Formula; System; Theory; Remark; Result
amorphous InGaZnO4 cooled from the melt at 3 K/ps; "In atom (bonded to 5 O; 2.53 Å from the defect) at an O vacancy holding one H (charge +1; as H on metal; the missing O was bonded to 3 In and 1 Zn; nearest metals In at 2.1 Å, In at 2.1 Å, In at 2.5 Å, Zn at 2.7 Å and Ga at 3.1 Å)"; LAK on r2SCAN geometries; "such values missed their lab check, which had only other elements; a learned potential made the glass"; C_Q(¹¹⁵In) 213 MHz
amorphous In2O3; In atom (bonded to 5 O at 2.08 to 2.27 Å) (the lower in coupling of 2 such), defect-free, quenched sample 2; HSE06 on r2SCAN geometries; "such values missed their lab check, which had only other elements; a learned potential made the glass"; C_Q(¹¹⁵In) -179 MHz
amorphous ternary oxide containing indium and gallium in a mole ratio of 3 to 1; In atom (bonded to 6 O at 2.07 to 2.27 Å), defect-free, quenched sample 4; r2SCAN with semicore states; "such values missed their lab check, which had only other elements; a learned potential made the glass"; C_Q(¹¹⁵In) -226 MHz
amorphous ternary oxide containing indium and zinc in a mole ratio of 1 to 1; In atom (bonded to 5 O at 2.04 to 2.34 Å), defect-free, quenched sample 3; HSE06 on r2SCAN geometries; "such values missed their lab check, which had only other elements; a learned potential made the glass"; C_Q(¹¹⁵In) -303 MHz
amorphous InGaZnO_x (In/Ga/Zn molar ratio 2/1/1); "In atom (bonded to 6 O; 3.93 Å from the defect) at interstitial H (charge +1; as a hydroxyl; nearest metals In at 2.6 Å, In at 2.7 Å, In at 2.7 Å, Zn at 2.8 Å and Ga at 3.2 Å)"; DFT-r2SCAN; "such values missed their lab check, which had only other elements; a learned potential made the glass"; "C_Q(¹¹⁵In) 201 MHz; electric field gradient asymmetry parameter 0.71"
amorphous InGaZnO_x (In/Ga/Zn molar ratio 4/1/1); "In atom (neighbours O at 2.04, 2.05, 2.09, 2.13 and 2.21 Å; nearest metal Ga at 2.99 Å; 3.76 Å from the defect) at an O vacancy (charge +2; the missing O was bonded to 4 In; nearest metals In at 2.2 Å, In at 2.2 Å, In at 2.7 Å, In at 3.4 Å and In at 3.7 Å)"; HSE06 on r2SCAN geometries; "such values missed their lab check, which had only other elements; a learned potential made the glass; includes a lasting rearrangement of the glass"; "C_Q(¹¹⁵In) 99 MHz; electric field gradient asymmetry parameter 0.29"
amorphous In-Zn oxide (In:Zn = 5:1); "In atom (with a share of the trapped electrons; neighbours O at 2.12, 2.16 and 2.32 Å; nearest metal In at 2.82 Å; 2.87 Å from the defect) at interstitial H (charge -1; as a hydroxyl; nearest metals In at 2.4 Å, In at 2.6 Å, In at 2.6 Å, In at 2.9 Å and In at 3.0 Å)"; DFT-r2SCAN; "such values missed their lab check, which had only other elements; a learned potential made the glass; it may ionize in a larger cell; metals trap two of the electrons, and in HSE06 such forms are almost never as stable as charge +1; includes a lasting rearrangement of the glass"; "C_Q(¹¹⁵In) -410 MHz; electric field gradient asymmetry parameter 0.89"
amorphous InGaZnO_x (In/Ga/Zn molar ratio 2/1/2); In atom (bonded to 6 O at 2.11 to 2.23 Å), defect-free, quenched sample 2; LAK on r2SCAN geometries; "such values missed their lab check, which had only other elements; a learned potential made the glass"; C_Q(¹¹⁵In) 119 MHz
amorphous In-Ga-Zn oxide (In:Ga:Zn = 3:1:1); "In atom (bonded to 4 O and 1 H; to 5 O without the defect; 1.99 Å from the defect) at interstitial H (charge -1; as H on metal; nearest metals In at 1.9 Å, In at 2.0 Å, In at 2.7 Å, Zn at 2.9 Å and In at 3.2 Å)"; LAK on r2SCAN geometries; "such values missed their lab check, which had only other elements; a learned potential made the glass; usually not the lowest form at this charge; includes a lasting rearrangement of the glass; the sign means little, as η is near 1"; C_Q(¹¹⁵In) -215 MHz
amorphous In-Ga-Zn oxide (In:Ga:Zn = 5:1:3); In atom (bonded to 6 O at 2.10 to 2.48 Å), defect-free, quenched sample 4; HSE06 on r2SCAN geometries; "such values missed their lab check, which had only other elements; a learned potential made the glass"; C_Q(¹¹⁵In) 157 MHz
amorphous InGaZnO_x (In/Ga/Zn molar ratio 3/1/2); "In atom (neighbours O at 2.11, 2.14, 2.15, 2.22, 2.31 and 2.44 Å; nearest metal Ga at 3.03 Å; 2.78 Å from the defect) at interstitial H (charge +1; as a hydroxyl; nearest metals In at 2.6 Å, In at 2.7 Å, In at 2.8 Å, Ga at 2.8 Å and In at 2.9 Å)"; DFT-r2SCAN; "such values missed their lab check, which had only other elements; a learned potential made the glass"; "C_Q(¹¹⁵In) -237 MHz; electric field gradient asymmetry parameter 0.18"
amorphous InGaZnO_x (In/Ga/Zn molar ratio 10/1/1); "In atom (bonded to 5 O; to 6 O without the defect; 2.52 Å from the defect) at interstitial H (charge -1; as H on metal; nearest metals In at 2.0 Å, In at 2.0 Å, In at 2.5 Å, In at 3.0 Å and Zn at 3.1 Å)"; DFT-r2SCAN; "such values missed their lab check, which had only other elements; a learned potential made the glass; usually not the lowest form at this charge"; "C_Q(¹¹⁵In) 268 MHz; electric field gradient asymmetry parameter 0.46"
amorphous InGaZnO_x (In/Ga/Zn molar ratio 4/2/3); "In atom (bonded to 5 O; 2.96 Å from the defect) at an O vacancy holding one H (charge +1; as H on metal; the missing O was bonded to 3 In; nearest metals In at 2.1 Å, In at 2.2 Å, In at 2.4 Å, In at 3.1 Å and In at 3.2 Å)"; DFT-r2SCAN; "such values missed their lab check, which had only other elements; a learned potential made the glass; the sign means little, as η is near 1"; "C_Q(¹¹⁵In) -215 MHz; electric field gradient asymmetry parameter 0.92"
amorphous InGaZnO_x (In/Ga/Zn molar ratio 2/2/1); "In atom (with a share of the trapped electrons; neighbours O at 2.20, 2.21, 2.24 and 2.25 Å; nearest metal In at 2.85 Å; 3.6 Å from the defect) at interstitial H (charge -1; as a hydroxyl; nearest metals Ga at 2.4 Å, In at 2.6 Å, In at 2.6 Å, In at 2.6 Å and In at 2.9 Å)"; LAK on r2SCAN geometries; "such values missed their lab check, which had only other elements; a learned potential made the glass; it may ionize in a larger cell; metals trap two of the electrons, and in HSE06 such forms are almost never as stable as charge +1"; "C_Q(¹¹⁵In) -271 MHz; electric field gradient asymmetry parameter 0.60"